DFT results

TM gives Sc2Nb6AsP3 [Amm2] a DOS near E_F (about ±0.4 eV) of 0.506 states/eV per atom. rev-vdW-DF2 gives NbMo3Se7Te [P3m1] (-2% biaxial strain in the (0001) plane) a DOS near E_F (about ±0.4 eV) of 0.353 states/eV per atom, an E_strain of 11.25 meV per atom and a mean in-plane stress σ_∥ (positive = tensile) of -4.190 GPa. optB88-vdW gives Nb3Si [I-4] a DOS near E_F (about ±0.4 eV) of 0.836 states/eV per atom. HSEsol gives CrRu2MgZn [Pmmn] (+2.25% biaxial strain in the (100) plane) a DOS near E_F (about ±0.4 eV) of 0.305 states/eV per atom, an E_strain of 8.159 meV per atom and a mean in-plane stress σ_∥ (positive = tensile) of 4.437 GPa. r2SCAN gives MoP2 [Pa-3] a DOS near E_F (about ±0.4 eV) of 0.667 states/eV per atom, a DOS spin polarization near E_F of 49.76 %, a maximum spin magnetic moment on a single atom of 1.980 μ_B and an energy difference ΔE with respect to the Cmc21 phase of 653.1 meV per atom. r2SCAN gives ZrCo5NiGe6 [Cmm2] (biaxial ε_∥ = +1%, (010) plane) a DOS near E_F (about ±0.4 eV) of 0.665 states/eV per atom, a DOS spin polarization near E_F of -8.89 %, a maximum spin magnetic moment on a single atom of 1.325 μ_B, an E_strain of 2.645 meV per atom and a mean in-plane stress σ_∥ (positive = tensile) of 3.382 GPa. GAM gives Ti4Ru2Fe4Ir2Zn3Ga [Fmm2] (pressurized to 6 GPa) (remark: doubtful) a DOS near E_F (about ±0.4 eV) of 0.891 states/eV per atom, a DOS spin polarization near E_F of -60.73 % and a maximum spin magnetic moment on a single atom of 2.429 μ_B. r²SCAN+D3(BJ) gives ScICl [P1] (+1.5% (001) biaxial strain, out-of-plane dimension fixed) (remark: doubtful: the average over energy may be far from the value at the Fermi level itself, and can even change the other way) a DOS near E_F (about ±0.4 eV) of 0.580 states/eV per atom. r2SCAN predicts that RuIrO4 [Pmn2_1] (biaxial ε_∥ = +2.4%, (001) plane) (remark: doubtful: the average over energy may be far from the value at the Fermi level itself, and can even change the other way) has a DOS near E_F (about ±0.4 eV) of 0.474 states/eV per atom. LDA predicts that Cu4S3 [I41/amd] has a DOS near E_F (about ±0.4 eV) of 0.404 states/eV per atom. PBEsol predicts that Ru3Pd3Al5Sn [Cmm2] has a DOS near E_F (about ±0.4 eV) of 0.255 states/eV per atom. r2SCAN predicts that Mo4Cr3WMn4Ga4 [P-43m] (remark: doubtful) has a DOS near E_F (about ±0.4 eV) of 0.623 states/eV per atom, a DOS spin polarization near E_F of 23.59 % and a maximum spin magnetic moment on a single atom of 3.491 μ_B. EV93 predicts that Cd5SnSTeSe4 [Cm] has a DOS near E_F (about ±0.4 eV) of 0.090 states/eV per atom. r2SCAN gives InBi [P2/m] (P2/m chemical order, 42% hetero-pairs) a DOS near E_F (about ±0.4 eV) of 0.474 states/eV per atom. r2SCAN gives NiPtAg4Cu10 [Pm] (+3% [001] uniaxial strain) a DOS near E_F (about ±0.4 eV) of 0.375 states/eV per atom, an E_strain of 6.231 meV per atom and a σ (uniaxial, tension positive) of 5.000 GPa. BEEF-vdW gives Co3Ga2SnGe [C2/c] (without spin polarization) a DOS near E_F (about ±0.4 eV) of 0.630 states/eV per atom.